[rVV10] H3OBr [R3m, No. 160]: average volume per atom = 13.1 Å^3/atom
[rSCAN] Ba4Mg4Bi2SbAsH4 [Pm, No. 6]: average volume per atom = 25.6 Å^3/atom
[r2SCAN] La2Pd4ZnHg3 [C222, No. 21]: average volume per atom = 21.7 Å^3/atom
[HSE06] Ga2AlSb3 [P63mc]: average volume per atom = 29.1 Å^3/atom
[PET-OMat-S (machine-learned potential)] Fe8Pt2NiPd [C2/m, No. 12]: average volume per atom = 12.9 Å^3/atom
[SevenNet-l3i5 (machine-learned potential)] GeSiC [Cm, No. 8] (remark: doubtful: it relaxed to a cell whose proportions differ from the given one's by over 8%): average volume per atom = 14.6 Å^3/atom
[r2SCAN] ordered Cd0.6Zn0.4Se [Cm, No. 8]: average volume per atom = 26.2 Å^3/atom
[PBEsol] YBiSb4O8BrCl [I4mm, No. 107]: average volume per atom = 15.9 Å^3/atom
[HSE06] TlCuBiCl6 [C2, No. 5]: average volume per atom = 32.1 Å^3/atom
[r2SCAN] Y3Lu3Ru4Ni2 [I4/mmm]: average volume per atom = 18.7 Å^3/atom
[r2SCAN] In2B4SbAs5 [Cm, No. 8]: average volume per atom = 19.8 Å^3/atom
[r2SCAN] MgAgCu2 [I4/mmm, No. 139]: average volume per atom = 14.5 Å^3/atom